Computed values

CoNiZnGe in F-43m, neutral Ge antisite on the Ni site, 32-atom host supercell by r²SCAN+rVV10 → D(E) averaged from about 0.4 eV below to about 0.4 eV above E<sub>F</sub> 0.381 states/eV per atom, spin polarisation near the Fermi level -26.76 %, total spin moment per cell 11.74 Bohr magnetons, largest single-site spin moment (m<sub>max</sub>) 1.327 Bohr magnetons
YbCuAs<sub>2</sub> in P4/nmm by AM05 → D(E) averaged from about 0.4 eV below to about 0.4 eV above E<sub>F</sub> 0.279 states/eV per atom
Y<sub>6</sub>AsSb<sub>5</sub> in C2/m, neutral Sb vacancy (site 1 of 3), 36-atom host supercell by HSE06 → D(E) averaged from about 0.4 eV below to about 0.4 eV above E<sub>F</sub> 0.174 states/eV per atom
Au<sub>4</sub>GeSb<sub>3</sub> in Pm-3m, In substitutional on Au (next to 6 Sb), site fraction 1/16 by r²SCAN+rVV10 → D(E) averaged from about 0.4 eV below to about 0.4 eV above E<sub>F</sub> 0.403 states/eV per atom
RuCo<sub>2</sub>Al<sub>3</sub> in P4/mmm, Mn substitutional on Ru, site fraction 1/4 by HSE06 → D(E) averaged from about 0.4 eV below to about 0.4 eV above E<sub>F</sub> 0.286 states/eV per atom, spin polarisation near the Fermi level -10.25 %, total spin moment per cell 8.168 Bohr magnetons, largest single-site spin moment (m<sub>max</sub>) 3.856 Bohr magnetons
Nb<sub>3</sub>N in Pnma by LDA → D(E) averaged from about 0.4 eV below to about 0.4 eV above E<sub>F</sub> 0.548 states/eV per atom
Pd8Au3 in C2/m, Pt substituting for Au (next to 12 Pd), 1 in 9 by GAM → D(E) averaged from about 0.4 eV below to about 0.4 eV above E<sub>F</sub> 1.508 states/eV per atom
EuMg<sub>2</sub>Sb<sub>2</sub> in P-3m1, neutral Kr in an interstitial position, 30-atom host supercell by PBEsol+U → D(E) averaged from about 0.4 eV below to about 0.4 eV above E<sub>F</sub> 0.037 states/eV per atom, spin polarisation near the Fermi level 54.99 %, total spin moment per cell 42 Bohr magnetons, largest single-site spin moment (m<sub>max</sub>) 6.747 Bohr magnetons
Li8IrO6 in R-3 by PBEsol → D(E) averaged from about 0.4 eV below to about 0.4 eV above E<sub>F</sub> 0.336 states/eV per atom, spin polarisation near the Fermi level -41.37 %, largest single-site spin moment (m<sub>max</sub>) 0.510 Bohr magnetons
In<sub>7</sub>Sn<sub>3</sub> in P6<sub>3</sub>mc, Pb substitutional on In (6-fold site), site fraction 1/28 by HSE06 → D(E) averaged from about 0.4 eV below to about 0.4 eV above E<sub>F</sub> 0.436 states/eV per atom
ScHf<sub>2</sub>B<sub>6</sub> in P-31m, neutral Sc antisite on the Hf site, 27-atom host supercell by HSE06 (remark: doubtful) → D(E) averaged from about 0.4 eV below to about 0.4 eV above E<sub>F</sub> 0.153 states/eV per atom
Mg2MoWSe8 in P2 by TPSS → D(E) averaged from about 0.4 eV below to about 0.4 eV above E<sub>F</sub> 0.362 states/eV per atom
FeAl2 in Fd-3m, neutral Al-on-Fe antisite, 24-atom cell by PBEsol+SOC → D(E) averaged from about 0.4 eV below to about 0.4 eV above E<sub>F</sub> 0.648 states/eV per atom
Ti<sub>4</sub>AuZnC<sub>2</sub> in P-6m2, Si substitutional on C, site fraction 1/8 by HSE06 → D(E) averaged from about 0.4 eV below to about 0.4 eV above E<sub>F</sub> 0.487 states/eV per atom
V<sub>3</sub>Cr<sub>5</sub> in Cmmm, Nb substitutional on vanadium (site 1 of 2), site fraction 1/12 by PBEsol → D(E) averaged from about 0.4 eV below to about 0.4 eV above E<sub>F</sub> 0.754 states/eV per atom
Ag<sub>3</sub>Au<sub>2</sub>In in P1 by PBEsol → D(E) averaged from about 0.4 eV below to about 0.4 eV above E<sub>F</sub> 0.292 states/eV per atom, excess enthalpy over a mechanical mixture of R32 Ag<sub>5</sub>In and R32 Au<sub>5</sub>In -40.79 meV/atom